Calculated properties

Q: What does r2SCAN+rVV10 give for monoclinic La6PSe5 (C2/m, #12)?
A: The volume-normalized absorption cross section of a small nanosphere in water (400–700 nm) is 19 μm²/μm³ and the volume-normalized absorption cross section of a small nanosphere in water (700–1350 nm) is 29 μm²/μm³.

Q: What does DFT (r2SCAN) give for Sr2Al2SiO7 (P21)?
A: The B_0 is 106 GPa.